First-principles data

| crystal | case | method | remark | O 1s core-level binding energy (CLBE, from the surface's pre-adsorption vacuum level, aligned to one measured peak) [eV] | ΔEB(O 1s) relative to the substrate line [eV] | relaxation contribution to the O 1s chemical shift with respect to the substrate peak [eV] |
|---|---|---|---|---|---|---|
| SiO2(101) (α-cristobalite, single SiOH: 4.9 nm⁻²) | O atom (in C3H9O5Si; bonded to O and Si) of the adsorbed product of the step O-SiMe(OMe)2* + O3 → O-Si(OMe)2(OOOMe)* (earlier: SiMe(OMe)3 binds at O-H and loses OMe as MeOH), adsorbed at an areal density of 0.61/nm² | r2SCAN ΔSCF on r2SCAN+rVV10 geometries | its lab check passed, but had no case like this; the product may have lower forms; less sure, as electrons probably drifted into a level that the hole pulls down | 538.40 | 0.42 | -0.72 |